Simulation summary

gaseous XeF3, name: xenon trifluoride by ωB97M-V//ωB97X-D3(BJ) (remark: not checked against measurements) => adiabatic ionization energy 10.80 eV, vertical electron affinity 3.72 eV, adiabatic electron affinity 4.19 eV, anion vertical detachment energy 4.51 eV
cubic BAs (space group F-43m), Y on B's site, neutral, Y relaxed off the site, like an interstitial beside a vacancy, 1e20 defects/cm³ by PBEsol (partly with r2SCAN force constants) + T-matrix and Boltzmann transport (remark: the same calculation in r2SCAN missed its lab check; from a small supercell, whose images affect the defect strongly) => reduction of the lattice thermal conductivity at 300 K 93 %, added thermal resistivity at 300 K 10 m K/kW
hydroxylated monoclinic ZrO2(-111), with 4.5 bridging OH per nm², C atom (bonded to H and 2 O, and to O of the surface) of intact adsorbed HCOOH, coverage 0.75 per nm² by r2SCAN on r2SCAN+rVV10 geometries (remark: at best metastable, as a reacted form is lower; a bond of the surface opens) => Bader charge of C (ground state) 1.62 e, Bader charge of C (with the core hole, counting its charge) 0.44 e, adsorbate's gain of Bader electrons with the core hole (which overstates the charge transfer) 0.67
H loss from adsorbed SiH<sub>3</sub>N(CH<sub>3</sub>)<sub>2</sub> to give SiH<sub>2</sub>N(CH<sub>3</sub>)<sub>2</sub>* and H* on the Ni/Si termination of NiSi(111) in the presence of preadsorbed Si (2.6 atoms nm⁻²), lateral cell area: 1.16 nm² by r2SCAN+rVV10//rev-vdW-DF2 (remark: the same calculation in rev-vdW-DF2 missed its lab check on clean surfaces' barriers; the saddle is mainly another motion than the bond's breaking) => activation barrier from the adsorbed reactant 0.38 eV, energy of the transition state relative to the gas-phase reactant -0.63 eV
amorphous HfO2 with 6.7 F per nm² by r2SCAN+rVV10 (remark: one small patch, and a learned potential made the glass; the surface is metastable, as it has a lower form; a thin slab's edges, which may be those of its other face) => valence band maximum relative to the vacuum level -7.08 eV, conduction band minimum relative to the vacuum level -2.74 eV
gaseous RuI2, name: ruthenium diiodide by ωB97M-V//ωB97X-D3(BJ) => ground-state spin multiplicity 5
YAG (Y3Al5O12) (space group Ia-3d), Zn on Y's site by DFT-HSE06 (remark: a lower state may be missing; the host's gap may be too narrow; not checked against measurements) => transition level above valence band (+2/+1) 0.45 eV, transition level below conduction band (+2/+1) 5.85 eV, transition level above valence band (+1/0) 0.73 eV, transition level below conduction band (+1/0) 5.57 eV, transition level above valence band (0/-1) 1.13 eV, transition level below conduction band (0/-1) 5.16 eV
InF3(01-12), reaction In* + F* + CH4(g) → In(CH3)* + HF(g) at a top In atom (originally bonded to 6 F), 1.17 nm² cell by rev-vdW-DF2//r2SCAN+rVV10 (remark: not checked against measurements) => reaction energy of the ligand's uptake 1.35 eV
BCC Mo(110) to CsCl-type IrAl(110) contact, bottom → top, 4:2 surface cells, ε<sub>max</sub> = 2.6%, close-packed rows ∥ by LAK + Landauer transport (remark: the same calculation in r2SCAN missed its lab check on sharp joins of pure metals; an idealized interface) => specific resistance 9.79 fΩ m², mean electron reflection probability (incident from the lower Mo) 93.0 %, mean electron reflection probability (incident from the upper IrAl) 69.5 %, Landauer conductance per area 0.08298 ×10¹⁵ S/m²
iridium (space group Fm-3m), interstitial H (H<sub>i</sub>) by RPBE (remark: not checked against measurements) => formation energy relative to that of H's most stable site 0.00 eV
gas-phase reaction MoCl3(NH2)2 → MoCl3(NH2) + NH2 by CCSD(T)//PBE0-D3(BJ) (remark: not checked against measurements) => bond dissociation enthalpy at 298 K 247.8 kJ/mol
NH<sub>2</sub>/NH-terminated amorphous Si<sub>3</sub>N<sub>4</sub> (4.3 NH<sub>2</sub>/nm², 4.3 NH/nm²), reaction N-H* + HfCp(NMe2)3 → N-Hf(C5H5)(NMe2)2* + HNMe2 (HfCp(NMe2)3 = (cyclopentadienyl)tris(dimethylamido)hafnium) at a full inhibitor layer of acetylacetone (enol) (bound by Hacac + NH2* → C5H7O2* + NH3; 3.4 per nm²), less one molecule per cell,, 1.16 nm² surface unit cell, gas-phase pressure of 10 Pa by transition-state theory on ωB97M-V//r2SCAN+rVV10 (remark: not checked against measurements; from a constrained structure, not a true saddle; its edge-sharing tetrahedra may be unusually reactive; one patch of a glass that a learned potential made; the slab has a lower form; with estimated vibrations) => Arrhenius activation energy of the reaction from the adsorbed state (250 °C) 2.01 eV, log10 of the rate constant of the reaction from the adsorbed state in s⁻¹ (250 °C) -8.3, log10 of the reaction probability per collision (250 °C) -18.4